DFT results

## MgBa2AsP (Cmc21)
r²SCAN+rVV10 results
3p-projected electron count per P site in the occupied bands: 5.0
occupied P 3p band centre relative to the VBM: -1.10 eV

## C15 Cu2Mg
r²SCAN results
3d-projected electron count per Cu site in the occupied bands: 9.8
occupied Cu 3d band center relative to the Fermi level: -3.18 eV

## Zr-Pt-In compound Zr6PtIn2 (P-62m)
r²SCAN results
5p-projected electron count per In site in the occupied bands: 2.5
occupied In 5p band center relative to the Fermi level: -1.99 eV

## zirconium manganese boride (ZrMnB4) (Pbam)
r²SCAN results
4d-projected electron count per Zr site in the occupied bands: 2.9
occupied Zr 4d band center relative to the Fermi level: -4.11 eV
3d-projected electron count per Mn site in the occupied bands: 5.8
occupied Mn 3d band center relative to the Fermi level: -2.68 eV
2p-projected electron count per B site in the occupied bands: 2.6
occupied B 2p band center relative to the Fermi level: -5.39 eV